First-principles data

Calculations on the NV⁻ center with Sn at a back site in 3C-SiC with 2.3% ¹³C and 2.1% ²⁹Si under (−0.7, −0.7, 0)% strain with r²SCAN hyperfine tensors in a cluster-correlation expansion yield an inhomogeneous dephasing time T2* of 0.695 µs and a Hahn-echo coherence time T2 of 1.48 ms.
Calculations on beryllium-doped GaAs containing 50 mol% GaP, with a dopant concentration of 10^18.3 cm⁻³, after growth in 10^−1 bar of hydrogen at 800 °C and anion share 0.6 followed by annealing at 550 °C with HSE (33% exact exchange) defect energies in mass action yield a log10 p (cm^-3) of 18.22 and a common logarithm of the compensating charge per cubic centimetre of 13.84.
With r2SCAN meta-GGA, we obtain for TiCoNi2 [Ama2] a V/N of 11.5 Å^3/atom.
With PBEsol, we obtain for HfO2: monoclinic HfO2 with 3 C and 1 Ti added, and 1 Hf and 1 O removed, in charge state +2, structure 5541a7 an E − E_start of -0.37 eV.